PBE predicts that In3SbP2 in I-4m2, tetragonal has a ρ of 4.933 g/cm³, a mean NN distance of 2.651 angstrom, an a of 4.396 angstrom, a unit-cell parameter c of 18.40 angstrom, an average distance d_avg from Sb to the 4 nearest atoms of 2.812 angstrom and an average distance d_avg from P to the 4 nearest atoms of 2.619 angstrom.